First-principles data

| compound | symmetry | functional | result |
|---|---|---|---|
| TlC3H2Se | P-1 | HSE06 | calculated bandgap 2.14 eV |
| V2WAl | P4/mmm | r²SCAN | bare conduction-electron plasma energy E_p 2.71 eV; minimum principal-axis bare plasma energy ħω_p,min 1.59 eV; ħω of the lowest plasmon 20.96 eV; solar absorptance of an opaque sample 41 %; daylight transmittance of a 10 nm film 14 %; spectral extent of optical hyperbolicity 0.01 eV |